First-principles data

ordered Cd0.2Zn0.8O (space group I-4m2), In dopant on a Cd site, under the most favorable growth conditions for the defect by r²SCAN with HSE06 band edges -> energy of defect formation with the Fermi level at the gap centre -0.91 eV
Ba2YInSe5(010) slab (space group Cmc2_1), Se termination above InSe, from the bulk band edges by r²SCAN+rVV10 -> E_vac − E_CBM 4.45 eV